zinc-blende gallium arsenide [F$\bar{4}$3m], P$_{\mathrm{Ga}}$, charge +1, spin 1/2, about C3v symmetry, nucleus: As with 4 Ga at 2.45 to 2.46 Å, 3.99 Å from the atom with the most spin, mean of 6 alike; r2SCAN on HSE06 geometries (remark: the isotropic part lacks core polarization; in a test radical the isotropic part was over 25% off the all-electron value); isotropic ⁷⁵As hyperfine coupling a 45.9 MHz; axial ⁷⁵As hyperfine coupling b (A∥ = a + 2b) 3.42 MHz
monoclinic hafnium oxide, As$_{\mathrm{Hf}}$, charge -2, spin 1/2, about C1 symmetry, nucleus: As with 2 O at 1.85 to 1.86 Å, part of the defect and with the most spin; HSE (remark: this charge is never the stable one; the isotropic part lacks core polarization; in a test radical the isotropic part was over 25% off the all-electron value); isotropic ⁷⁵As hyperfine coupling a -137 MHz; axial ⁷⁵As hyperfine coupling b (A∥ = a + 2b) 290 MHz
wurtzite GaN [P63mc], As on N's site next to a vacancy of N, charge 0, spin 1/2, about Cs symmetry, nucleus: As with 4 Ga at 2.27 to 2.31 Å, part of the defect, 3.56 Å from the atom with the most spin; PBEsol on HSE06 geometries (remark: the isotropic part lacks core polarization; in a test radical the isotropic part was over 25% off the all-electron value); isotropic ⁷⁵As hyperfine coupling a -12.4 MHz; axial ⁷⁵As hyperfine coupling b (A∥ = a + 2b) -1.00 MHz
alpha-quartz SiO2 [P3221], As on Si's site next to interstitial H, charge +1, spin 1/2, about C1 symmetry, nucleus: As with 4 O at 1.71 to 2.20 Å, part of the defect and with the most spin; HSE (remark: this charge is never the stable one; the isotropic part lacks core polarization; in a test radical the isotropic part was over 25% off the all-electron value); isotropic ⁷⁵As hyperfine coupling a 4126 MHz; axial ⁷⁵As hyperfine coupling b (A∥ = a + 2b) 114 MHz
wurtzite aluminum nitride [P6$_3$mc], As$_{\mathrm{N}}$, charge +1, spin 1/2, about C3v symmetry, nucleus: As with 4 Al at 2.27 to 2.47 Å, part of the defect and with the most spin; PBEsol on HSE06 geometries (remark: the isotropic part lacks core polarization; in a test radical the isotropic part was over 25% off the all-electron value); isotropic ⁷⁵As hyperfine coupling a 21.8 MHz; axial ⁷⁵As hyperfine coupling b (A∥ = a + 2b) 177 MHz
baddeleyite (zirconia), As$_{\mathrm{O}}$, charge 0, spin 1/2, on the O site with 3 Zr at a mean 2.09 Å, about C1 symmetry, nucleus: As with 4 Zr at 2.49 to 2.83 Å and 3 O at 2.60 to 2.81 Å, part of the defect and with the most spin; HSE (remark: this charge is never the stable one; the isotropic part lacks core polarization; in a test radical the isotropic part was over 25% off the all-electron value); isotropic ⁷⁵As hyperfine coupling a 23.0 MHz; axial ⁷⁵As hyperfine coupling b (A∥ = a + 2b) 222 MHz
4H-silicon carbide, (As$_{\mathrm{Si}}$–H$_{\mathrm{i}}$) defect complex, 4H polytype, charge +1, spin 1/2, on the quasi-cubic site of Si, about Cs symmetry, nucleus: As with 3 C at 1.92 Å, part of the defect and with the most spin; HSE (remark: this charge is never the stable one; the isotropic part lacks core polarization; in a test radical the isotropic part was over 25% off the all-electron value); isotropic ⁷⁵As hyperfine coupling a 1611 MHz; axial ⁷⁵As hyperfine coupling b (A∥ = a + 2b) 160 MHz
beta-silicon nitride, As$_{\mathrm{N}}$, charge -3, spin 1/2, on the N site with 3 Si at a mean 1.74 Å, about C1 symmetry, nucleus: As with 2 Si at 2.28 to 2.33 Å, part of the defect and with the most spin; DD-PBE0 on HSE06 geometries (remark: this charge is never the stable one; the isotropic part lacks core polarization); isotropic ⁷⁵As hyperfine coupling a -51.3 MHz; axial ⁷⁵As hyperfine coupling b (A∥ = a + 2b) 101 MHz